aqueous conversion of [MoO2(C2H4NO2)(OH)(H2O)] (distorted octahedral, singlet, ligand bound by 1 amine N and 1 carboxyl O) to [MoO3(C2H5NO2)] (tetrahedral, singlet, ligand bound by 1 carboxyl O, protonated at amine N), balanced by liquid water; ligand, in any protonation state: glycinate | PBE0-D3(BJ)/SMD//B3LYP-D4 with no outer waters (remark: not checked against measurements) | standard Gibbs energy change at 25 °C -3.0 kJ/mol
aqueous conversion of [Zn(OH)2(H2O)3] (trigonal bipyramidal, singlet) to [Zn(OH)2(H2O)2] (tetrahedral, singlet), atom balance closed with H2O(liq) | ωB97M-V/SMD//B3LYP-D4 with 12 explicit outer waters and a learned potential's vibrations (remark: not checked against measurements; unsure by about 10 kJ/mol) | standard Gibbs energy change at 25 °C 8.0 kJ/mol
change from [ReO₂Cl₂(OH)(H₂O)] (distorted octahedron, spin multiplicity 1) to [ReO₂Cl₂(OH)] (trigonal bipyramid, spin multiplicity 1) in aqueous medium, atom balance closed with H2O(liq) | LC-ωPBE-D3(BJ)/SMD//B3LYP-D4 with no outer waters (remark: not checked against measurements) | standard Gibbs energy change at 25 °C 19.6 kJ/mol
aqueous conversion of [Pb(H3SiO4)(H2O)3]⁺ (distorted seesaw, singlet, ligand bound by 1 O, protonated at O ×3) to [Pb(H3SiO4)(H2O)2]⁺ (trigonal pyramidal, singlet, ligand bound by 1 O, protonated at O ×3), balanced by liquid water; ligand, in any protonation state: silicate | ωB97M-V/SMD//B3LYP-D4 with no outer waters (remark: not checked against measurements) | standard Gibbs energy change at 25 °C -3.9 kJ/mol
aqueous conversion of [Ti(C6H7O7)(OH)(H2O)3]²⁺ (distorted octahedral, singlet, ligand bound by 1 alcohol O and 1 carboxyl O, protonated at carboxyl O ×3) to [Ti(C6H7O7)(OH)(H2O)4]²⁺ (octahedral, singlet, ligand bound by 1 alcohol O, protonated at carboxyl O ×3), balanced by liquid water; ligand, in any protonation state: citrate | LC-ωPBE-D3(BJ)/SMD//B3LYP-D4 with no outer waters (remark: not checked against measurements) | standard Gibbs energy change at 25 °C 35.2 kJ/mol
aqueous conversion of [In(N2H5)(OH)(H2O)4]³⁺ (octahedral, singlet, ligand bound by 1 amine N, protonated at amine N) to [In(N2H4)(H2O)6]³⁺ (capped trigonal prismatic, singlet, ligand bound by 1 amine N), balanced by liquid water; ligand, in any protonation state: hydrazine | ωB97M-V/SMD//B3LYP-D4 with 12 explicit outer waters and a learned potential's vibrations (remark: not checked against measurements; unsure by about 10 kJ/mol) | standard Gibbs energy change at 25 °C 11.0 kJ/mol
the aqueous conversion of [In(C2H3O3)(H2O)4]²⁺ (octahedral, singlet, ligand bound by 1 alcohol OH and 1 carboxyl O, protonated at coordinated alcohol O) to [In(C2H3O3)(H2O)6]²⁺ (dodecahedral, singlet, ligand bound by 1 alcohol OH and 1 carboxyl O, protonated at coordinated alcohol O), balanced by liquid water; ligand, in any protonation state: glycolate | ωB97M-V/SMD//B3LYP-D4 with no outer waters (remark: not checked against measurements) | standard Gibbs energy change at 25 °C 20.3 kJ/mol
aqueous conversion of [Ce(H3SiO4)(OH)(H2O)6]⁺ (square antiprismatic, doublet, ligand bound by 1 O, protonated at O ×3) to [Ce(H2SiO4)(H2O)7]⁺ (dodecahedral, doublet, ligand bound by 1 O, protonated at O ×2), balanced by liquid water; ligand, in any protonation state: silicate | LC-ωPBE-D3(BJ)/SMD//B3LYP-D4 with no outer waters (remark: not checked against measurements) | standard Gibbs energy change at 25 °C 19.0 kJ/mol
the aqueous conversion of [Cd(H3SiO4)(H2O)5]⁺ (octahedral, singlet, ligand bound by 1 O, protonated at O ×3) to [Cd(H3SiO4)(H2O)6]⁺ (pentagonal bipyramidal, singlet, ligand bound by 1 O, protonated at O ×3), balanced by liquid water; ligand, in any protonation state: silicate | ωB97M-V/SMD//B3LYP-D4 with 12 explicit outer waters and a learned potential's vibrations (remark: not checked against measurements; unsure by about 10 kJ/mol) | standard Gibbs energy change at 25 °C 5.0 kJ/mol
the aqueous conversion of [Zn(CH4N2S)(H2O)5]²⁺ (octahedral, singlet, ligand bound by 1 S) to [Zn(CH4N2S)(H2O)4]²⁺ (trigonal bipyramidal, singlet, ligand bound by 1 S), balanced by liquid water; ligand, in any protonation state: thiourea | LC-ωPBE-D3(BJ)/SMD//B3LYP-D4 with no outer waters (remark: not checked against measurements) | standard Gibbs energy change at 25 °C -5.0 kJ/mol
aqueous conversion of [Fe(CN)3(H2O)3]⁻ (octahedral, quintet, ligand bound by 3 C) to [Fe(CN)3(H2O)2]⁻ (trigonal bipyramidal, quintet, ligand bound by 3 C), balanced by liquid water; ligand, in any protonation state: cyanide | r²SCAN-D4/SMD//B3LYP-D4 with no outer waters (remark: not checked against measurements; a species may have a lower form) | standard Gibbs energy change at 25 °C -14.4 kJ/mol
aqueous conversion of [Ni(OH)2(H2O)4] (octahedral, triplet) to [Ni(OH)2(H2O)3] (square pyramidal, triplet), atom balance closed with H2O(liq) | r²SCAN-D4/SMD//B3LYP-D4 with no outer waters (remark: not checked against measurements) | standard Gibbs energy change at 25 °C 3.5 kJ/mol
aqueous conversion of [TiO(C2H3O2)(H2O)4]⁺ (distorted pentagonal bipyramidal, singlet, ligand bound by 2 carboxyl O) to [Ti(C2H3O2)(OH)2(H2O)2]⁺ (octahedral, singlet, ligand bound by 2 carboxyl O), balanced by liquid water; ligand, in any protonation state: acetate | ωB97M-V/SMD//B3LYP-D4 with no outer waters (remark: not checked against measurements) | standard Gibbs energy change at 25 °C 2.6 kJ/mol
the aqueous conversion of [Cu(CH2N5)(OH)(H2O)3] (square pyramidal, doublet, ligand bound by 1 ring N) to [Cu(CH2N5)(OH)(H2O)2] (square planar, doublet, ligand bound by 1 ring N), balanced by liquid water; ligand, in any protonation state: 5-aminotetrazolate | r²SCAN-D4/SMD//B3LYP-D4 with no outer waters (remark: not checked against measurements) | standard Gibbs energy change at 25 °C 2.5 kJ/mol
aqueous conversion of [MoO3(C2H3O2)]⁻ (tetrahedral, singlet, ligand bound by 1 carboxyl O) to [MoO3(C2H3O2)(H2O)]⁻ (octahedral, singlet, ligand bound by 2 carboxyl O), balanced by liquid water; ligand, in any protonation state: acetate | ωB97M-V/SMD//B3LYP-D4 with no outer waters (remark: not checked against measurements) | standard Gibbs energy change at 25 °C 9.0 kJ/mol
aqueous conversion of [Fe(C2O4)(H2O)4] (octahedral, quintet, ligand bound by 2 carboxyl O) to [Fe(C2O4)(H2O)5] (pentagonal bipyramidal, quintet, ligand bound by 2 carboxyl O), balanced by liquid water; ligand, in any protonation state: oxalate | r²SCAN-D4/SMD//B3LYP-D4 with no outer waters (remark: not checked against measurements) | standard Gibbs energy change at 25 °C 25.1 kJ/mol